First-principles data

Calculations on wurtzite ZnS [P63mc] with r²SCAN yield a relative energy of the rock-salt form of 309 meV per atom. With r2SCAN+rVV10, we obtain for wurtzite LaN [#186] a relative energy of the rock-salt form of -46 meV per atom. Calculations on wurtzite InP with r2SCAN+rVV10 yield a relative energy of the rock-salt form of 231 meV per atom. Calculations on the yttrium nitride YN [#194] with r2SCAN+rVV10 yield a relative energy of the rock-salt form of -129 meV per atom.